Computed values

Calculations on Ir(SH)S (space group P21/m) with r2SCAN+rVV10 yield a cohesive energy with spin-orbit coupling of 4.17 eV/atom. With r2SCAN+rVV10, we obtain for C20H8F12N2O8Ru2 (space group P-1) an elastic constant (C44) of 11.3 GPa, an elastic constant (C55) of 6.6 GPa, an elastic constant (C66) of 5.7 GPa, an elastic constant (C14) of -4.3 GPa, an elastic constant (C15) of 1.4 GPa and an elastic constant (C16) of -1.4 GPa. Calculations on Ba2MgTe3O12 (space group R-3m) with r2SCAN yield an elastic constant (C11) of 198 GPa, an elastic constant (C12) of 37.9 GPa, an elastic constant (C13) of 33.2 GPa, an elastic constant (C33) of 161 GPa, an elastic constant (C44) of 27.9 GPa and an elastic constant (C14) of -0.9 GPa. Calculations on Sr2MnHfO6 (space group C2/m) with r2SCAN+U yield a sizes of spin moments (with spin-orbit coupling, Mn) of 2.57 μB. Calculations on Mo3Al2Si4 (space group C2) with r2SCAN yield an elastic constant (C46) of -5.9 GPa. With r2SCAN+U+rVV10, we obtain for NiTa2F12 (space group P-1) a shear modulus of 19.4 GPa, a Young's modulus of 46.7 GPa, a Poisson ratio of 0.20, a density of 5.55 g/cm³, a hydrostatic bulk modulus of 24.9 GPa and a universal anisotropy index of 0.51. With r2SCAN, we obtain for TiFeCo2 (space group P4/mmm) a permittivity at 633 nm (ε1) of 12 and a permittivity at 633 nm (ε2) of 29. Calculations on SrZnP2 (space group Pnma) with r2SCAN yield a states at the Fermi level of 0.067 per eV per atom. With r2SCAN, we obtain for Fe2Ni6Ge (space group C2/m) a field gradient Vzz (Fe) of -0.81 ×10²¹ V/m², a field gradient's asymmetry (Fe) of 0.35, a field gradient Vzz (Ge) of 1.80 ×10²¹ V/m², a field gradient's asymmetry (Ge) of 0.05, a quadrupole coupling size (Ge) of 8.53 MHz and a highest NQR line (Ge) of 1.42 MHz. With r2SCAN, we obtain for Eu3Ta2N6 (space group I4/mmm) a resistivity times mean free path along worst axis of 169 ×10⁻¹⁶ Ω m² and a spin polarisation of current of 100 %. With r2SCAN, we obtain for Fr2KYBr6 (space group Fm-3m) a r2SCAN gap without the coupling of 4.88 eV. Calculations on Ta2Pd3S8 (space group Pbam) with HSE06 yield a calculated least direct gap of 1.64 eV, a calculated band gap with spin-orbit coupling of 1.54 eV and a calculated least direct gap with spin-orbit coupling of 1.63 eV.